DFT results

Within r²SCANh, MgGeAs2 (I-42d) is found to have a calculated band gap of 1.71 eV.
Within HSE06 with spin-orbit coupling, BWO (Aea2) is found to have a calculated band gap of 3.22 eV.
Within r2SCAN meta-GGA, ZrSc₂O₅ (Cmcm) is found to have a calculated band gap of 5.03 eV.
Within G0W0 with spin-orbit coupling, Ta₂Ca₄O₉ (P-3c1) is found to have a calculated band gap of 6.99 eV.
HfMoMn (Imma) was studied in r2SCAN meta-GGA, where its calculated band gap equals 0.00 eV.
Sc2SnO5 (Cmc21) was studied in r2SCAN meta-GGA, where its calculated band gap equals 4.12 eV.
Within HSE06 hybrid DFT, perovskite RhNdO₃ (remark: 4f levels left out) is found to have a calculated band gap of 2.29 eV.
Within r2SCAN meta-GGA, CuRhSm₂ (P2₁/m) (remark: 4f levels left out) is found to have a calculated band gap of 0.00 eV.
AlGd₃O₆ (P-1) was studied in HSE06 hybrid DFT, where its calculated band gap equals 4.82 eV.
Within r2SCAN meta-GGA, Cd₂Li₂O₃ (R-3m) is found to have a calculated band gap of 1.59 eV.
Within DD-r²SCANH with spin-orbit coupling, AlInTe₃ (Cc) is found to have a calculated band gap of 1.64 eV.
Co₂Nd₃B₂N₃ (I4/mmm) was studied in r2SCAN meta-GGA (remark: 4f levels left out), where its calculated band gap equals 0.00 eV.
GaZn₂CuSe₄ (I-4) was studied in r2SCAN meta-GGA, where its calculated band gap equals 0.93 eV.
Within HSE06 hybrid DFT, Hg₂TlCsSe₄ (I222) is found to have a calculated band gap of 2.15 eV.
Experiment gives Cu2Te (phase not stated) an optical gap of 1.04 eV (approximate value, optical). Within HSE06 hybrid DFT, Cu2Te (P-3m1) is found to have a calculated band gap of 0.51 eV.
luzonite-type In₀.₂₅Ga₀.₇₅P (P-43m) was studied in r2SCAN meta-GGA, where its calculated band gap equals 1.60 eV.
C₄N₆ (Cmce) was studied in DD-r²SCANH, where its calculated band gap equals 5.45 eV.
ordered Y₂Se₀.₅S₂.₅ (C2/m) was studied in TASK, where its calculated band gap equals 1.62 eV.
Ta₂Se₉ (P-1) was studied in HSE06 hybrid DFT, where its calculated band gap equals 1.21 eV.
Co₇W (P-6m2) was studied in r2SCAN meta-GGA, where its calculated band gap equals 0.00 eV.
Within an optimally tuned hybrid with spin-orbit coupling, As₄O₅Cl₂ (P2₁/c) is found to have a calculated band gap of 5.85 eV.
Within r2SCAN meta-GGA, AlY₆Si₂ (P-62m) is found to have a calculated band gap of 0.00 eV.
ZnCu₂SiSe₃S (P1) was studied in HSE06 hybrid DFT, where its calculated band gap equals 2.15 eV.
Al₂InF₉ (P321) was studied in DD-RSH-CAM with spin-orbit coupling, where its calculated band gap equals 12.61 eV.